rev-vdW-DF2 run on pyrochlore scandium disilicate (Fd-3m), tin-for-scandium substitution, 1 in every 8 substituted (remark: doubtful: it includes the strain energy of another functional's geometry) finished: energy of substitution = 7.73 eV
rVV10 run on GeSb2Te4 (GST124) (R3m), titanium-for-antimony substitution (site 1 of 2), 1 in every 8 substituted finished: net spin magnetisation per cell = 1 Bohr magnetons, maximum local spin moment = 0.887 Bohr magnetons
HISS run on Co4Ga3Al (P4/mmm), (110) surface plane, 10.0 Å slab finished: calculated E_gap = 0.00 eV
HSE06 run on Co2CuSn4 (R-3m), (10-11) surface, 3.5 Å film finished: calculated E_gap = 0.00 eV
SOGGA11 run on La7Zr (Fm-3m) finished: N(E) within ~0.4 eV of EF = 1.582 states/eV per atom
HSE06 run on CaPS3, Se substituting for P in a sheet, 1 in 6 (remark: doubtful: the cell's symmetry or starting geometry may have kept it from a lower structure) finished: calculated widest gap in the density of states around EF = 1.115 eV, calculated occupied-unoccupied gap = 1.115 eV, maximum local spin moment = 0.160 Bohr magnetons
r2SCAN run on CsYbCl3 (R-3m), K substituting for Cs, 1 in 7 finished: cell length a = 7.637 Å, unit-cell edge length c = 9.360 Å, average distance from the dopant site to its 12 nearest neighbors = 3.786 Å, change in average atomic volume = -0.416 %
HSE06 run on BaAs2Te2Se6 (P-1) finished: E_f = -0.41 eV atom⁻¹
HSE06 run on ZrV4Ru5 (P4/mmm), (110) surface plane, 8.4 Å slab finished: calculated E_gap = 0.00 eV
HSE06 run on MgCrO3 (R-3), (0001) surface, 9.1 Å film finished: magnetization M = 0.40 μ_B/atom
HSE06 run on Cd5ZnS3Se3 (Cm) finished: calculated widest gap in the density of states around EF = 1.828 eV, calculated occupied-unoccupied gap = 1.828 eV
DD-PBE0 run on Mg3ZnO4 (Cm), gold-for-magnesium substitution (site 1 of 3), 1 in every 12 substituted finished: calculated occupied-unoccupied gap = 2.485 eV, net spin magnetisation per cell = 1 Bohr magnetons, maximum local spin moment = 0.450 Bohr magnetons